According to DFT (r2SCAN), TaAu<sub>3</sub>Zn<sub>2</sub> (P4/mmm) has a mean Bader charge (Ta) of 1.20 e, a mean Bader charge (Au) of -0.78 e and a mean Bader charge (Zn) of 0.56 e.
According to r²SCAN+U+rVV10, Tl3CdMn2Cl9 (P-3m1) has a Neel temperature of 51 K, a mean field temperature of 95 K, a Curie Weiss temperature of -132 K, a magnon bandwidth of 8.8 meV, a fastest magnon speed of 5.1 km/s and a slowest magnon speed of 3.7 km/s.
At the DFT (r2SCAN) level, Au<sub>2</sub>ZrSn (I4/mmm) shows a states at the Fermi level per eV per atom of its element (Au 5d) of 0.082, a states at the Fermi level per eV per atom of its element (Zr 4d) of 0.86, a states at the Fermi level per eV per atom of its element (Sn 5s) of 0.055 and a states at the Fermi level per eV per atom of its element (Sn 5p) of 0.20.
At the r²SCAN+U level, K<sub>4</sub>CuSi<sub>2</sub>O<sub>7</sub> (P-1) shows an electrons per atom (filled shells, K 3p) of 6.0, a band centre from the valence band top (filled shells, K 3p) of -12.40 eV, an electrons per atom (filled shells, Cu 3d) of 9.3, a band centre from the valence band top (filled shells, Cu 3d) of -3.62 eV, an electrons per atom (filled shells, Si 3p) of 0.9 and a band centre from the valence band top (filled shells, Si 3p) of -4.17 eV.
According to hybrid DFT (HSE06), Li<sub>8</sub>FeO<sub>6</sub> (P-1) has a calculated band gap of 2.14 eV.
According to r²SCAN + SOC, PbZn<sub>4</sub>SiTeO<sub>10</sub> (Pnma) has a valence spin splitting of 0.00 meV, a valence spin splitting coefficient α of 0.00 eV Å, a conduction spin splitting of 0.00 meV and a conduction spin splitting coefficient α of 0.00 eV Å.
According to r²SCAN+rVV10, PuSbTe (P4/nmm) has an electrons per atom (filled shells, Pu 6d) of 2.4, an electrons per atom (filled shells, Pu 5f) of 5.4, a band centre from the Fermi level (filled shells, Pu 5f) of -1.11 eV, an electrons per atom (filled shells, Sb 5s) of 1.6, a band centre from the Fermi level (filled shells, Sb 5s) of -9.13 eV and an electrons per atom (filled shells, Sb 5p) of 3.2.
At the r²SCAN+rVV10 level, CsSrScBr6 (P-31c) shows a mean Bader charge (Cs) of 0.87 e, a mean Bader charge (Sr) of 1.59 e, a mean Bader charge (Sc) of 1.94 e and a mean Bader charge (Br) of -0.73 e.
According to DFT (r2SCAN), BaNiIrP<sub>2</sub> (I-4m2) has a wavelength (dip in reflectance) of 560 nm and a reflectance (dip in reflectance) of 28 %.
According to r²SCAN + SOC, Ca<sub>2</sub>Mg(BO<sub>3</sub>)<sub>2</sub> (C2/m) has a valence spin splitting of 0.00 meV, a valence spin splitting coefficient α of 0.00 eV Å, a conduction spin splitting of 0.00 meV and a conduction spin splitting coefficient α of 0.00 eV Å.
At the r²SCAN + SOC level, Ba(XeF<sub>2</sub>)<sub>5</sub>(AsF<sub>6</sub>)<sub>2</sub> (Fmmm) shows a valence spin splitting of 0.00 meV, a valence spin splitting coefficient α of 0.00 eV Å, a conduction spin splitting of 0.00 meV and a conduction spin splitting coefficient α of 0.00 eV Å.
At the r²SCAN+rVV10 level, Ag<sub>3</sub>TeS<sub>3</sub>Br (R3m) shows a calculated least direct gap of 1.61 eV and a calculated band gap with spin-orbit coupling of 1.41 eV.
At the r²SCAN+rVV10 level, Rb3VS4 (Pnma) shows a hole mass (along a) of 3.1 m_e, a hole mass (along b) of 3.2 m_e and a hole mass (along c) of 7.9 m_e.
According to r²SCAN+rVV10, K<sub>3</sub>CuP<sub>2</sub>S<sub>7</sub> (P2<sub>1</sub>/c) has an electron density of states mass of 2.0 m_e, an effective density of conduction states at 300 K of 7.1e+19 per cm³, a distance to the next conduction band of 0.01 eV, a hole mass of 14 m_e, a hole density of states mass of 10 m_e and an effective density of valence states at 300 K of 8e+20 per cm³.
According to r²SCAN+rVV10, FrLiI2 (P4/nmm) has an electrons per atom (filled shells, I 5p) of 5.7 and a band centre from the valence band top (filled shells, I 5p) of -1.18 eV.
According to r²SCAN+rVV10, CaCdSnCl6 (P-31c) has a mean Bader basin volume (Ca) of 13.1 Å³, a mean Bader basin volume (Cd) of 15.8 Å³, a mean Bader basin volume (Sn) of 22.5 Å³ and a mean Bader basin volume (Cl) of 32.1 Å³.